Computed values

Calculations on rhombohedral Mn₂Pd₄InP (R3̄m) with PBEsol+DMFT yield a largest long-lived d-shell local moment in the paramagnetic state of 3.977 μ_B and an instantaneous d-shell moment (maximum over sites) of 4.058 μ_B.

With optB88-vdW, we obtain for tetragonal KAlSiO₄ (I4̄) (under biaxial strain of -1% in the (001) plane) a harmonic average of the effective mass of holes over crystal directions of 2.371 m_0.

With DFT-r2SCAN, we obtain for rhombohedral RuCo₂Ni₂Si₁₀ (R3m) an average DOS within approximately ±0.4 eV of the Fermi level of 0.254 states/eV per atom.

With DFT-PBEsol, we obtain for VAu2 (Cmcm) (-0.5% biaxial strain in the (001) plane) an average DOS within approximately ±0.4 eV of the Fermi level of 0.939 states/eV per atom, a largest local spin magnetic moment μ_spin of 1.841 μ_B, an elastic strain energy of 0.080 meV atom⁻¹ and an average in-plane normal stress (+ tensile, − compressive) of -1.910 GPa.

With DFT-PBEsol, we obtain for trigonal Cd₃Hg₃Se₅Te (P3m1) an a of 4.373 Å, a c-axis lattice parameter of 21.41 Å, a density ρ of 6.844 g/cm^3 and a mean nearest-neighbour (NN) spacing of 2.660 Å.

With DFT-r2SCAN, we obtain for rhombohedral Mn₂Pd₄InAs (R3̄m) (same cell size and shape as Mn₂Pd₄InSb) a net magnetic moment μ of 1.1 μ_B/atom.

With PBE+U, we obtain for orthorhombic La₃FeO₆ (Cmc2₁) an E_f of -3.4 eV per atom.

Calculations on rhombohedral Lu₄Co₂NiZn (R3̄m) with DFT (LDA) (remark: doubtful: it includes the strain energy of another functional's geometry) yield an E_f of -0.3 eV per atom.

Calculations on hexagonal Ti₅Ta (P6̄2m) with PET-OMAD-S (machine-learned potential) yield an E_f of 0.0 eV per atom.

Calculations on Au3In3S3Te2Se (Cm) with DFT (LDA) yield an average DOS within approximately ±0.4 eV of the Fermi level of 0.316 states/eV per atom.

With SevenNet-l3i5 (machine-learned potential), we obtain for PrLi2In (Fm-3m) a bulk modulus K of 43 GPa.

With HSE06+D3(BJ), we obtain for CaBi4O6Br2 (I4/mmm) an elastic tensor component C44 of 32.12 GPa and a Poisson's ratio (Voigt–Reuss–Hill average) of 0.229.

With SevenNet-0 (machine-learned potential), we obtain for tetragonal CaLaMn₄As₄ (P4/mmm) (remark: without LO-TO splitting) a highest phonon wavenumber at q = 0 (without LO–TO splitting) of 250 1/cm.

With DFT (LDA), we obtain for Au7Ni3 (C2/m) (remark: doubtful: it includes the strain energy of another functional's geometry) an E_f of 0.1 eV per atom.

Calculations on trigonal LiTaO₂ (P3m1) (P3m1 site ordering, fraction of unlike pairs = 25%) with DFT-PBEsol yield an E_f of -1.9 eV per atom.

Calculations on trigonal Zr₃Sn₂S₃Se₇ (P3m1) with DFT (LDA) yield a calculated band gap Eg of 0.5 eV.

Calculations on Au2Ag2In (C2/c) with PET-OMat-S (machine-learned potential) yield an E_f of -0.1 eV per atom.

Calculations on AgCu6Ge (P-6m2) with DFT-r2SCAN yield a calculated band gap Eg of 0.0 eV.

With DFT-PBEsol, we obtain for cubic Rb₂LiRhF₆ (Fm3̄m) an electron effective mass m* of 2.64 m_0.

With DFT-PBEsol, we obtain for tetragonal ZrPt₆Cu (P4/mmm) (remark: without LO-TO splitting) a highest phonon wavenumber at q = 0 (without LO–TO splitting) of 208 1/cm.

With DFT-r2SCAN, we obtain for monoclinic ordered Al₀.₇₅Ga₀.₂₅O (C2) (under biaxial strain of +2% in the (001) plane) an energy at which optical absorption first reaches 10 per micrometre of 3.059 eV, an optical reflectance for 589 nm light of 13.60 %, a refractive index at a wavelength of 589 nm of 2.169, an absorption index k at 589 nm of 0.000, a refractive index at a wavelength of 193 nm of 1.914 and an absorption index k at 193 nm of 0.726.

Calculations on cubic Co₆InO₈ (Fm3̄m) with PBEsol+SOC yield an average DOS within approximately ±0.4 eV of the Fermi level of 1.064 states/eV per atom, a largest local spin magnetic moment μ_spin of 1.116 μ_B and a largest single-atom μ_orb (magnitude) of 0.137 μ_B.

With rVV10, we obtain for orthorhombic PbFBr (Cmcm) a G_Hill of 9.38 GPa, a VRH-averaged elastic modulus E of 24.76 GPa and a Poisson's ratio (Voigt–Reuss–Hill average) of 0.319.

Calculations on Sn2TiPbO6 (P4mm) with DFT-PBEsol yield a calculated band gap Eg of 0.6 eV.